| formula | symmetry | case | method | remark | relative energy vs. the P3 ordering with 25% heteroatomic pairs [meV atom⁻¹] |
|---|---|---|---|---|---|
| trigonal TiSnSi2O8 | #143 | P3 order with 100% unlike pairs | DFT-HSE06 | doubtful: it includes the strain energy of another functional's geometry | -19.35 |